First-principles data

formula & space group & case & method & peak thermoelectric power factor per relaxation time at room temperature [×10¹⁰ W/(m K² s)] & peak thermoelectric power factor per relaxation time at 600 K [×10¹⁰ W/(m K² s)] & peak thermoelectric power factor per relaxation time at 900 K [×10¹⁰ W/(m K² s)] \\
\hline
α-Hf$_2$O(PO$_4$)$_2$ & #12 & hole carriers & r2SCAN with spin–orbit coupling & 10 & 19 & 20 \\